Computed values

| compound | symmetry | case | functional | substitution energy E_sub [eV] |
|---|---|---|---|---|
| tetragonal ordered In0.25Ga0.25Al0.5P | #111 | Pb incorporated on the In sublattice, sublattice concentration 1/4 | LDA | 1.71 |